We ran GW (G0W0@PBEsol) on Mg2Ti2Ir2InAl (P-4m2, #115) ((001)-plane biaxial strain: -0.5%) and found that its calculated energy gap is 1.03 eV.

When Pb2Sn2HgTe5 (P1, #1) is calculated with hybrid DFT (HSE06) (remark: doubtful: it includes the strain energy of another functional's geometry), the ΔHf is -0.28 eV atom⁻¹.

When Na2MnSiSe4 (P-4, #81) is calculated with mBEEF, the calculated energy gap is 2.32 eV.

When SnGe2SeTe2 (I4/mmm, #139) is calculated with SOGGA11 (remark: doubtful: it includes the strain energy of another functional's geometry), the ΔHf is -0.23 eV atom⁻¹.

When Ca2LaAg2Al7 (R-3m, #166) is calculated with r2SCAN-L, the mean density of states in a window of roughly ±0.4 eV centred on EF is 0.406 states/eV per atom.

We ran rVV10 on C10H6Tl2F4N4 (C2/m) (at 1 GPa) (remark: doubtful) and found that its direction-averaged hole mass mh (harmonic mean) is 2.323 m_0.

When NbNi2CoAl2 (Pmma, #51) is calculated with SevenNet-0 (machine-learned potential), the cell volume per atom is 12.7 Å³/atom.

We ran DFT (r2SCAN) on Mn2AlIn (P4/mmm) and found that its density ρ is 6.472 g/cm³, its ⟨dNN⟩ is 2.821 Å, its lattice parameter a is 4.061 Å, its c-axis lattice parameter is 3.916 Å and its average distance from the In site to its 12 nearest neighbors is 2.838 Å.